RPBE ΔSCF on r²SCAN+rVV10 geometries gives a surface Ni atom (bonded to H and 5 Si, and to Ge of the adsorbate; 0.2 Å above the adsorbate-free surface's top heavy atom) beside reacted GeH4 (split into GeH3 (on Ni and Si) and H (on Si)) on clean NiSi(010) (Pnma setting, b the shortest axis) (coverage 0.89 per nm²) (remark: its lab check passed, but had no case like this; the thin slab distorts; the surface is metastable, as it has a lower form; other products may be lower) a core-level Ni 2p3/2 binding-energy shift (relative to the substrate's own line) of -0.58 eV.